## Co4Zn (I4/m), (110)-oriented surface, slab thickness = 11.8 Å
EV93 results
magnetic moment per atom: 1.31 Bohr magnetons per atom

## Bi2Ti (Fddd)
PET-OMat-S (machine-learned potential) results
K_0: 72 GPa

## ordered PtS0.25Se1.25Te0.5 (Pm)
optB88-vdW results
remark: doubtful
density of states N(E) averaged over approximately E_F ± 0.4 eV: 0.283 states/eV per atom

## ordered PtSe1.6Te0.4 (P3m1)
rev-vdW-DF2 results
density of states N(E) averaged over approximately E_F ± 0.4 eV: 0.330 states/eV per atom